Simulation summary

Calculations on an O atom (bonded to 2 In and 1 Zn at 1.96 to 2.06 Å) in low-density amorphous structure of InGaZnO4 at 5.53 grams per cubic centimetre (defect-free, quenched sample 6) with r²SCAN with semicore states (remark: such values missed their lab check; a learned potential made the glass) yield a ¹⁷O QCC (C_Q) of 5.37 MHz.